DFT results

r2SCAN predicts that tetragonal TlBiPa$_{2}$O$_{8}$ (I$\bar{4}$) has a calculated E$_{g}$ of 1.73 eV.